Calculated properties

Crystal  Case  Method  Remark  250 °C desorption rate constant of the gaseous product, as log10(k/s⁻¹)  log10 of the reactive uptake coefficient at 250 °C
a-SiO$_{2}$ with a surface OH coverage of 4.1 per nm²  reaction O-H* + Ru(EtCp)2 → O-Ru(EtCp)* + EtCpH (Ru(EtCp)2 = bis(ethylcyclopentadienyl)ruthenium) at a full inhibitor layer of (diethylamino)trimethylsilane (bound by SiMe3(NEt2) + H* → SiC3H9* + C4H11N; 2.8 per nm²), less one molecule per cell,, 1.45 nm² slab cell, gas phase at 10 Pa  transition-state theory on r²SCAN+rVV10  not checked against measurements; one patch of a glass that a learned potential made; the slab has a lower form; with estimated vibrations  6.8  -22.9
amorphous Si3N4 with 4.3 NH2 and 4.3 NH per nm²  reaction [CHO2]* + Mo(CO)6 → [CHO2]Mo(CO)5* + CO at a full inhibitor layer of HCOOH (bound by HCOOH + NH2* → CHO2* + NH3; 4.3 per nm²), less one molecule per cell,, 1.16 nm² cell, gas at 10 Pa  transition-state theory on r²SCAN+rVV10  not checked against measurements; its edge-sharing tetrahedra may be unusually reactive; one patch of a glass that a learned potential made; the slab has a lower form; with estimated vibrations  12.9  -9.9
a-HfO$_{2}$ with a surface OH coverage of 6.7 per nm²  reaction [C6H6N]* + HfCp2Me2 → Me* + [C6H6N]Hf(C5H5)2Me (HfCp2Me2 = bis(cyclopentadienyl)dimethylhafnium) at a full inhibitor layer of aniline (bound by aniline + OH* → C6H6N* + H2O; 4.2 per nm²), 1.19 nm² slab cell, gas phase at 10 Pa  transition-state theory on r²SCAN+rVV10  not checked against measurements; one patch of a glass that a learned potential made; with estimated vibrations  11.0  -23.9